formula  symmetry  theory  DOS within ~0.2 eV of E<sub>F</sub> [states/eV per atom]
ReMoO6  Amm2  LDA+U  0.162